Computed values

Calculations on GaIn<sub>3</sub>As<sub>4</sub> in P2/m, No. 10 (external pressure of 6 GPa) with r2SCAN meta-GGA yield a softest optical mode frequency at q = 0 (negative if unstable) of 34.40 1/cm.

Calculations on zirconium trisulphide in P2<sub>1</sub>/m, No. 11 (under uniaxial strain of +1.5% in the [100] direction) with rev-vdW-DF2 yield a softest optical mode frequency at q = 0 (negative if unstable) of 77.91 1/cm.

With HSEsol, we obtain for MnPd<sub>2</sub>Ga in Fm-3m, No. 225 a softest optical mode frequency at q = 0 (negative if unstable) of 121.7 1/cm.

With r²SCAN+D3(BJ)-ATM, we obtain for Ba2ScO3Cl in P4/nmm a softest optical mode frequency at q = 0 (negative if unstable) of 43.41 1/cm, a mean clamped-ion dielectric constant of 3.785, an orientationally averaged refractive index in the long-wavelength limit of 1.946 and an optical birefringence (extraordinary minus ordinary) of -0.007.

Calculations on Cd<sub>5</sub>S<sub>3</sub>SeTe in Imm2, No. 44 with DFT (PBEsol) yield a softest optical mode frequency at q = 0 (negative if unstable) of 29.33 1/cm.

With PET-OMAD-S (machine-learned potential), we obtain for Y<sub>2</sub>ScRh<sub>3</sub>Ni<sub>3</sub>In<sub>3</sub> in Imm2, No. 44 ((010) in-plane biaxial strain of -0.5%) a softest optical mode frequency at q = 0 (negative if unstable) of 61.97 1/cm.

With DFT (PBEsol), we obtain for HfCdZn in P4/nmm a softest optical mode frequency at q = 0 (negative if unstable) of 51.70 1/cm, an e-ph resistivity at 300 K (I ∥ ab) of 22.93 uOhm cm, a c-axis ρ<sub>e</sub>-ph at 300 K of 38.51 uOhm cm, an EPC constant λ of 0.544 and a mean free path l<sub>e</sub> of conduction electrons at 300 K of 7.625 nm.

With DFT (PBEsol), we obtain for MgZnSSe in Pmm2 (at 1 GPa) a softest optical mode frequency at q = 0 (negative if unstable) of 71.73 1/cm, a mean κ<sub>lat</sub> (T = 300 K) of 13.36 W/(m K) and a lattice thermal conductivity (κ<sub>xx</sub> + κ<sub>yy</sub> + κ<sub>zz</sub>)/3 at 300 K with one isotope per element of 14.05 W/(m K).